Sc2YAl3N6 in P3m1 by LDA (remark: doubtful: it includes the strain energy of another functional's geometry) -> enthalpy of formation -1.83 eV/atom
RuZn2Ga in P63/mmc by BLYP (remark: doubtful: it includes the strain energy of another functional's geometry) -> enthalpy of formation -0.05 eV/atom